- Pt2Al3 (P-3m1), free-standing 2.99 nm thick (10-10) film, 25 atomic layers, both faces Al-terminated, 300 K, current along [0001]: r2SCAN meta-GGA (remark: not checked against measurements) conductance per unit width in the ballistic limit 9.94 G₀/nm, specific ballistic conductance G<sub>b</sub>/A 0.258 ×10¹⁵ S/m², specific ballistic conductance (G/A) divided by its bulk value 0.805, CRTA conductivity divided by the bulk value at identical τ 0.715